DFT results

compound	case	method	remark	decimal logarithm of the gas-phase pressure in bar at 25 °C	decimal logarithm of the gas-phase pressure in bar at 100 °C	decimal logarithm of the gas-phase pressure in bar at 400 °C
one chlorine atom introduced into the amorphous Ta₅₀N₃₂O₁₈ structure	in equilibrium with ideal Cl₂(g), most favorable site 50% filled, mean across cells	PBEsol on rescaled r2SCAN geometries	not checked against measurements; a cell of the glass isn't fully settled; a most stable site has a host atom moved to another place, and a lower one may have been missed; a learned potential made the glass	-51.5	-39.3	-17.8